Computed values

Compound	Symmetry	Theory	Result
cubic MgNbRuIr	F$\bar{4}$3m, #216	DFT (r2SCAN)	DOS at E$_{F}$ 0.026 per eV per atom
monoclinic C$_{3}$N$_{3}$Cl$_{3}$ (cyanuric chloride)	C2/c, #15	r2SCAN with spin–orbit coupling	spin splitting of the valence band 0.00 meV; α (VB spin splitting) 0.00 eV Å; magnitude of the conduction-band spin splitting 0.00 meV; linear spin-splitting coefficient of the conduction band 0.00 eV Å
trigonal FePd$_{2}$O$_{6}$	P$\bar{3}$1m, #162	r2SCAN+rVV10	net spin moment 0.0 μB per atom
rhombohedral CsClF$_{6}$	R$\bar{3}$m, #166	DFT (r2SCAN)	formation energy from the elements -1.3 eV atom⁻¹
monoclinic RhZr$_{2}$Te$_{4}$	C2/m, #12	r2SCAN+rVV10	density of states at the Fermi energy including spin-orbit interaction 0.59 per eV per atom
orthorhombic KPdPuS$_{3}$	Cmcm, #63	hybrid DFT (HSE06)	calculated E$_{gap}$ 0.7 eV
orthorhombic FeBeSi	Fdd2, #43	r2SCAN shifted to the HSE06 gap	calculated energy difference ΔE (absorption onset minus band gap) 0.11 eV; optical absorption edge at 10 μm⁻¹ (direct transitions only) 1.69 eV; α$_{dir}$(589 nm) 66 per μm; photovoltaic efficiency limit of a 0.5 μm film from direct optical transitions 27.6 %
tetragonal NbPS$_{6}$	I4$_{1}$/acd, #142	r2SCAN+rVV10	per-atom electron population of the occupied Nb(4d) states 3.8; per-atom electron population of the occupied P(3p) states 2.8; per-atom electron population of the occupied S(3p) states 4.3; occupied S 3p band centre relative to the VBM -3.10 eV
cubic Gd$_{3}$GaN	Pm$\bar{3}$m, #221	DFT (r2SCAN)	real dielectric function ε$_{1}$(633 nm) 8.6; imaginary part of the dielectric function at 633 nm 22
rhombohedral Cs$_{3}$Rb$_{3}$NiF$_{8}$	R$\bar{3}$m, #166	r2SCAN+U	m$_{e}$* in the ab plane 0.61 mₑ; electron m* (∥ c) 0.75 mₑ
Ba7Ru4O15Cl2	R-3m	DFT (r2SCAN)	real dielectric function ε$_{1}$(633 nm) 4.0; imaginary part of the dielectric function at 633 nm 0.43
cubic Ca$_{2}$CrNbO$_{6}$	Fm$\bar{3}$m, #225	r2SCAN+U	density-of-states mass of conduction electrons 1.7 mₑ; conduction-band effective DOS at 300 K 5.7e+19 cm^-3; energy separation to the next conduction band of the same spin 0.50 eV; hole mass 2.3 mₑ; density-of-states mass m$_{d}$* for holes 3.9 mₑ; N$_{V}$ (300 K) 2e+20 cm^-3
monoclinic RbH$_{2}$PO$_{3}$S	Cm, #8	DFT (r2SCAN)	E_above_hull 0.0 meV/atom; cohesive energy 4.17 eV atom⁻¹; D$_{calc}$ 2.68 g cm⁻³
orthorhombic Ni$_{2}$RuRh$_{3}$	Fddd, #70	DFT (r2SCAN)	net spin moment 0.4 μB per atom
monoclinic Ba$_{3}$WO$_{6}$ (tribarium tungstate)	P2$_{1}$/c, #14	DFT (r2SCAN)	E_above_hull 27 meV/atom; cohesive energy 6.03 eV atom⁻¹; D$_{calc}$ 6.77 g cm⁻³; E$_{form}$ (SOC) -2.908 eV atom⁻¹
orthorhombic Sc$_{6}$Ni$_{5}$Ga	Cmmm, #65	DFT (r2SCAN)	C11 170 GPa; C12 76.4 GPa; C13 87.5 GPa; C22 175 GPa; C23 83.5 GPa; C33 160 GPa